orthorhombic LaGaO₃ | DFT-HSE06 | theoretical bandgap energy: 5.42 eV [experimental value: band gap = 4.4 eV (orthorhombic perovskite)]
brannerite-type PuTi₂O₆ | r2SCAN+U | theoretical bandgap energy: 1.66 eV
Cu2 Ge2 Sr1 Th1 in P3̄m1, trigonal | DFT-HSE06 | theoretical bandgap energy: 0.00 eV
Cl8 Co1 Tl6 in R3̄m, rhombohedral | DFT-HSE06 | theoretical bandgap energy: 3.17 eV